Formula & Symmetry & System & Method & Remark & Result \\
\hline
CuAu-ordered Ga2AsSb & P-4m2 & neutral Ga vacancy, 32-atom cell, from the pure elements & GGA-PBEsol & doubtful & E$_{form}$ 2.29 eV \\
Li2AgCd & F-43m & (100) surface, 4.6 Å film & rev-vdW-DF2 & doubtful & N(E) within ~0.2 eV of E$_F$ 0.365 states/eV per atom \\
TaN & - & (10$\bar{1}$0) thin film, approximately 8 Å thick, with V on the outermost Ta sites & GGA-PBE & - & magnetic moment per atom 0.24 Bohr magnetons per atom \\
beta-GaAlO3 & C2/m & Mg substituting for Ga, 25% Mg & PBE+D3 & - & net μ$_{spin}$ per cell 1 μB; largest local spin magnetic moment μ$_{spin}$ 0.114 μB \\